| Formula | Symmetry | System | Method | Limiting barrier from silicon by HSE06 [eV] | Barrier for holes from silicon by HSE06 at the most stable face [eV] | Barrier for electrons from silicon by HSE06 at the most stable face [eV] |
|---|---|---|---|---|---|---|
| (110) CuAlTe2 surface | I-42d | - | band alignment (HSE06, as a correction to r²SCAN+rVV10) | -0.06 | -0.06 | 1.18 |
| SnWO4 | Pnna | (010) surface | band alignment (HSE06, as a correction to r²SCAN+rVV10) | -0.08 | -0.08 | 0.87 |
| (100) Ag2SnTe2Se surface | Cmc21 | - | band alignment (HSE06, as a correction to r²SCAN+rVV10) | -0.42 | -0.18 | -0.42 |